Computed values

[HSE] baddeleyite-type hafnium oxide, tungsten-carbon pair (W_Hf–C_O), charge +1, spin 1/2, on the O site with 4 Hf at a mean 2.20 Å, about C1 symmetry, nucleus: W with 6 O at 1.89 to 2.25 Å and 1 C at 1.91 Å, part of the defect, 1.91 Å from the atom with the most spin (remark: transition-metal guests' couplings missed their lab check; this charge is never the stable one; the isotropic part lacks core polarization; in a test radical the isotropic part was over 25% off the all-electron value): dipolar hyperfine constant T(¹⁸³W) (A∥ = A_iso + 2T) = 3.41 MHz
[DD-PBE0 on HSE06 geometries] HZO (HfZrO4) in Pc, tungsten-aluminum pair (W_Hf–Al_Zr), polar orthorhombic phase, Hf and Zr in alternate (001) planes, charge -1, spin 1, about C1 symmetry, nucleus: W with 7 O at 2.02 to 2.27 Å, part of the defect and with the most spin (remark: transition-metal guests' couplings missed their lab check; the orbital term is left out, and may be large; the isotropic part lacks core polarization): dipolar hyperfine constant T(¹⁸³W) (A∥ = A_iso + 2T) = 8.85 MHz